DFT results

Crystal	Space group	System	Functional	Remark	Result	experimental value
gaseous niobium pentafluoride (NbF5)	-	F atom (bonded to Nb; F-Nb 1.87 Å; one of 2 alike), isolated gas-phase molecule	HSE06 ΔSCF on r²SCAN+rVV10 geometries	its lab check passed, but lacked some of these elements	F 1s photoelectron peak position on a vacuum-referenced binding-energy scale calibrated with one experimental line 692.47 eV; F 1s binding energy minus that of F bonded to H in gaseous HF -1.84 eV	-
a-InGaZnO4 obtained at a quenching rate of 270 K ps⁻¹	-	In atom (bonded to 6 O; 2.18 Å from the defect) at an O vacancy (charge +2; the missing O was bonded to 1 In and 2 Ga; nearest metals Ga at 2.1 Å, In at 2.2 Å, Ga at 2.4 Å, Zn at 3.0 Å and Ga at 3.0 Å)	HSE06 on r²SCAN geometries	such values missed their lab check, which had only other elements; a learned potential made the glass; includes a lasting rearrangement of the glass	¹¹⁵In quadrupolar coupling constant C_Q 102 MHz	-
amorphous In-Zn-O with In:Zn = 1:3	-	Zn atom (neighbours O at 1.99, 1.99 and 1.99 Å; H at 1.62 Å; nearest metal Zn at 2.91 Å; 1.62 Å from the defect) at interstitial H (charge -1; as H on metal; nearest metals Zn at 1.6 Å, Zn at 1.8 Å, In at 2.2 Å, Zn at 2.6 Å and Zn at 3.4 Å)	DFT (r2SCAN)	not checked against measurements; a learned potential made the glass; usually not the lowest form at this charge; includes a lasting rearrangement of the glass; without the cell's charged background, about 0.2 eV higher per unit of positive charge; with the core hole its sign may differ	initial-state Zn 1s core-level shift (CLS) from the mean Zn binding energy in the defect-free film 0.53 eV; ΔEB(Zn 1s, initial state) with respect to the same site in the defect-free cell 0.28 eV	-
amorphous Al2O3 with 7.2 OH/nm²	-	MoOF4 adsorbed on a full inhibitor layer of aniline (bound by aniline + OH* → C6H6N* + H2O; 4.5 per nm²), less one molecule per cell,, A = 1.11 nm² per cell	transition-state theory on HSE06-D3(BJ)//r²SCAN+rVV10	not checked against measurements; its electronic state is in doubt; one patch of a glass that a learned potential made; the adsorbed precursor has a lower state, perhaps behind a barrier; the slab has a lower form; with estimated vibrations	Arrhenius activation energy Ea,des for desorption of the intact molecule, T = 400 °C 0.98 eV; log10 of the first-order rate constant for molecular desorption in s⁻¹ at 250 °C 8.6; log10 of the first-order rate constant for molecular desorption in s⁻¹ at 400 °C 10.7; log10 of the first-order rate constant for molecular desorption in s⁻¹ at 550 °C 12.1	-
α-cristobalite SiO2(101) with 4.9 single silanols per nm²	-	Si atom (in C4H12NSi; bonded to N and 2 C, and to O of the surface) of the adsorbed product of the step O-H* + SiMe2(NMe2)2 → O-SiMe2(NMe2)* + HNMe2, coverage 0.61 per nm²	HSE06 ΔSCF on r²SCAN+rVV10 geometries	its lab check passed, but had no case like this; the product may have lower forms	silicon 2p3/2 ionisation energy referred to the adsorbate-free surface's vacuum level after calibration against a single measured line 107.07 eV; EB(Si 2p3/2) − EB(substrate Si 2p3/2) -1.62 eV	-
C2H2 on the mixed cobalt/silicon-terminated CoSi (100) surface	-	-	RPBE//rev-vdW-DF2	the same calculation in rev-vdW-DF2 missed its lab check	adsorption energy (negative values indicate binding) -1.34 eV; formation energy with CH4(g) and H2(g) as reference states 3.20 eV	-
CH3CNCH3* dissociation to CH3NCCH2* + H* at the (10-11) surface of ruthenium	-	-	RPBE//rev-vdW-DF2	-	activation energy from the adsorbed reactant 0.53 eV	-
INT2 for Ge–O bond cleavage in GeCl(OH)2-OGeH3 (GeO2 cluster model) by aqueous OH⁻	-	3 further explicit waters, etchant at 1 mol/L, associative path; at this point: adduct	B3LYP-D4/C-PCM	-	Ge–O distance to the leaving group 2.016 Å	-
Au 5-mer on monolayer hexagonal BN	-	lowest-lying isomer found, unreacted with the support	DFT (PBEsol)	the same calculation in r2SCAN+rVV10 missed its lab check	Eb = [n E_adatom/slab − E_cluster/slab − (n − 1) E_slab]/n 1.65 eV; detachment energy of one atom to an isolated adatom 1.64 eV; E_f/atom, referenced to the bulk metal 1.67 eV; per-atom atomization energy of the supported cluster, to free atoms and the bare surface 2.06 eV; ΔE of fission into supported clusters of size 3 and 2 1.43 eV	-
the reaction CHNH2* → CHNH* + H* on Si-terminated MnP-type RhSi(011) (axes b < a < c)	-	-	harmonic transition-state theory on r²SCAN+rVV10//rev-vdW-DF2	the same calculation in rev-vdW-DF2 missed its lab check on barriers; the barrier may be too low, as DFT didn't follow the whole path	log10(k1/s⁻¹), forward step, T = 200 °C 5.9; log10(k1/s⁻¹), forward step, T = 300 °C 7.1; log10(k1/s⁻¹), forward step, T = 400 °C 7.9; 300 °C reverse rate constant per site at unit coverages, log10(k/s⁻¹) 5.3	-
Cu3Au-type HfRh3	-	r2SCAN-relaxed structure	LAK + Boltzmann transport with a constant mean free path	not checked against measurements	transverse orbital magnetoresistance Δρ/ρ at Bλ = 100 T nm (averaged over three axes) 0.30 %; transverse orbital magnetoresistance Δρ/ρ at Bλ = 1000 T nm (averaged over three axes) 17 %; three-axis-averaged longitudinal orbital magnetoresistance at Bλ = 100 T·nm 0.12 %; three-axis-averaged longitudinal orbital magnetoresistance at Bλ = 1000 T·nm 3.2 %	-
Ti2AlN	P63/mmc	Si migration by the vacancy mechanism, on Al's site, paired with a vacancy of Al	optB86b-vdW on r²SCAN geometries	the same calculation in r2SCAN missed its lab check; diffusion in real samples may be far faster	activation energy of diffusion with equilibrium vacancies, referenced to bulk Al 3.74 eV	-
3C-SiC	F-43m	Cr on Si's site	DD-RSH-CAM	less sure for a partly filled d or f shell; a charge may not be stable; this method missed its lab check	acceptor level (−/0) above Ev 2.34 eV; acceptor level (−/0) below Ec 0.11 eV	SiC (4H, P63mc): defect level below the conduction band 0.15 eV (for Cr, acceptor, hexagonal site, DLTS and radiotracer), defect level below the conduction band 0.74 eV (for Cr, acceptor, Cr3 centre, DLTS and radiotracer)
amorphous HfO2 with 6.7 OH per nm²	-	bis(cyclopentadienyl)dimethylhafnium adsorbed on a full inhibitor layer of butanethiol (bound by BuSH + OH* → C4H9S* + H2O; 3.3 per nm²), 1.19 nm² cell	ωB97M-V//r²SCAN+rVV10	not checked against measurements; one patch of a glass that a learned potential made	molecular adsorption energy (negative if bound) -0.87 eV	-
amorphous In-Zn-O with In:Zn = 5:1	-	O atom (bonded to 3 In and 1 Zn; 3.18 Å from the defect) at an O vacancy (charge 0; the missing O was bonded to 4 In; nearest metals In at 1.8 Å, In at 2.0 Å, In at 2.8 Å, In at 2.8 Å and In at 3.7 Å)	LAK on r²SCAN geometries	such values missed their lab check; a learned potential made the glass; the structure isn't a minimum in HSE06; it may ionize in a larger cell; includes a lasting rearrangement of the glass	¹⁷O quadrupole coupling constant (C_Q) -2.58 MHz	-
the gas-phase dissociative electron attachment e⁻ + NbBr → Nb + Br⁻	-	-	ωB97M-V//ωB97X-D3(BJ)	not checked against measurements	0 K thermochemical threshold energy 0.60 eV	-
wurtzite zinc oxide	-	vacancy on the O sublattice, zero net charge	hybrid DFT (HSE06)	a lower structure may have been missed; this charge state may not be the stable one	minimum vacancy-to-zinc distance d_min 1.79 Å; Zn-to-vacancy distance d(Zn–vac) for the 2nd–4th closest Zn atoms 1.82 Å	-
solid Ta(C8H5F3NO)(OiPr)4 (C8H5F3NO has SMILES [O-]C(=Cc1ccccn1)C(F)(F)F)	-	P21/c molecular solid, 4 f.u. in each primitive cell, hypothetical packing borrowed from the analogous niobium compound	r²SCAN-D4//rev-vdW-DF2	the same calculation in rev-vdW-DF2 missed its lab check on differences between like compounds	E_sub (no ZPE or thermal corrections) 126.4 kJ/mol; ΔH_sub(298 K) estimated as ΔE_static − 2RT 121.4 kJ/mol; ΔE_disp (D4 part of the static sublimation energy) 79.9 kJ/mol	-
Sn-alloyed CaTiO3 perovskite with 4 Sn on the Ti sublattice per 8 formula units	-	one special quasirandom structure, stress-free, space group P1, pseudo-cubic axes ordered a ≤ b ≤ c	DFT (PBEsol)	the same calculation in PBEsol on the r2SCAN+rVV10 structure missed its lab check	electronic dielectric constant along a 4.99; electronic dielectric constant ε∞ along b 4.97; clamped-ion dielectric constant in the c direction 4.97	-
cubic rocksalt (B1) AlN with 25% yttrium substitution on the cation sublattice	-	unstressed, disorder represented by a single Al36Y12N48 quasirandom cell	DFT (PBEsol)	the same calculation in r2SCAN+rVV10 missed its lab check	relative energy with respect to the wurtzite phase 285.4 meV per formula unit	-
native copper oxide modeled as Cu2O(100) with 5.6 bridging OH nm⁻²	-	reaction C6H11O* + H2 → C6H12O + H* at a full inhibitor layer of 3-hexyne (bound by hexyne + H* → C6H11*; 2.8 per nm²), A = 1.43 nm² per cell	HSE06-D3(BJ)//r²SCAN+rVV10	r2SCAN+rVV10 missed its lab check on layers' densities and losses	energy of the separated products relative to the separated reactants 0.73 eV	-
monoclinic zirconia	P21/c	Mg atom occupying a Zr lattice site next to a vacancy on the O sublattice, most stable configuration of each charge state	DD-r²SCAN	a doubtful electronic state; not checked against measurements	V_rel (q = -1, EF = VBM) 0.0 Å^3; charge-state -1 relaxation volume, Fermi level pinned to the conduction band edge -0.3 Å^3	-
polar dissociation of an isolated WO2H molecule to W(O)H⁺ and O⁻ by electron impact	-	-	CCSD(T)//ωB97X-D3(BJ)	not checked against measurements; some of this molecule's thresholds have a large triples correction	0 K thermochemical threshold energy 13.79 eV	-
tetragonal (P42/nmc) HfO2 with Ba on 3.12% of the cation sites and compensating vacancies on 1.56% of the O sites	-	clamped to the polar phase's (111) plane at 0% biaxial strain, in its own lowest orientation, one quasi-random Hf31BaO63 cell	DFT (r2SCAN)	not checked against measurements; the tetragonal cell is distorted, and is tetragonal only on average	smallest of the three pseudocubic lattice parameters 5.105 Å; intermediate pseudocubic lattice parameter 5.112 Å; largest pseudocubic lattice parameter 5.134 Å	-
gas-phase dissociative electron attachment e⁻ + La(iPrCp)3 → La(iPrCp)2 + iPrCp⁻	-	-	B2GP-PLYP-D3(BJ)//ωB97X-D3(BJ)	not checked against measurements	0 K thermochemical threshold energy 2.80 eV	-
beta-silicon nitride	P63/m	Ir atom occupying a Si lattice site, μ_tot(q = -2) = 1 μB, μ_tot(q = -3) = 0 μB, q = -2 in a metastable atomic configuration	DFT (r2SCAN)	the spin is unsure; one vibration describes it poorly; such values missed their lab check	Huang-Rhys parameter for charge state -2, from the relaxed geometry of charge state -3 50; effective phonon energy ħΩ in charge state -2, along the -2/-3 configuration coordinate 25 meV; Huang-Rhys parameter for charge state -3, from the relaxed geometry of charge state -2 20; effective phonon energy ħΩ in charge state -3, along the -2/-3 configuration coordinate 45 meV; emission FWHM at 0 K for hole capture in charge state -3 0.48 eV	-
CHNH2* → CNH2* + H* on the Ni/Si-terminated NiSi(010) surface (lattice parameters b < a < c)	-	-	r²SCAN+rVV10//rev-vdW-DF2	the same calculation in rev-vdW-DF2 missed its lab check	activation energy from the adsorbed reactant 1.29 eV	-
Y3GaC	Pm-3m	r2SCAN-relaxed structure	r²SCAN + Boltzmann transport with a constant mean free path	this method missed its lab check; its Fermi surface is small, so slight doping could change this greatly	effective carrier density derived from the magnitude of the averaged Hall coefficient at 295 K 0.0335 ×10²² cm⁻³; Hall mobility at 295 K normalized to a 1 nm mean free path 6.27 cm² V⁻¹ s⁻¹	-
otherwise H-saturated Ge(110) surface	-	band of the antisymmetric deformation of SiH3 bonded to Ge (2 modes per cell) at the reacting site after the step SiH4(g) → SiH3* + H* (at two bonded surface atoms (bare Ge and bare Ge)), in-plane cell area of 1.4 nm²	DFT (PBEsol)	not checked against measurements; the product may have lower forms	integrated IR absorption intensity per cell, polarised along the surface normal 5.0 km/mol	-
gas-phase reaction GeMe3(vinyl) → GeHMe3 + C2H2	-	-	transition-state theory on PBE0-D3(BJ)	not checked against measurements	log10 k_uni (s⁻¹) in the high-pressure limit at 200 °C -25.0; log10 k_uni (s⁻¹) in the high-pressure limit at 300 °C -18.3; log10 k_uni (s⁻¹) in the high-pressure limit at 400 °C -13.5	-
GaN	P63mc	wurtzite structure, in biaxial tension in (10-10), equal strains in the plane, free along its normal	DFT (PBEsol)	-	mean in-plane true stress σ∥ (biaxial ε = 12%) 30.1 GPa	-
gas-phase ion-pair formation e⁻ + MoCp2Br → MoCp2⁺ + Br⁻ + e⁻	-	-	ωB97M-V//ωB97X-D3(BJ)	not checked against measurements	0 K thermochemical threshold energy 5.51 eV	-